Formula, Space group, Functional, Result
MgS8Sc6, #186, r²SCAN, E_f -2.10 eV per atom
Nb2RuH, I4/mcm, r²SCAN, decomposition energy ΔEd (compound minus competing phases) 96 meV per atom; density of states at the Fermi energy 0.69 per eV per atom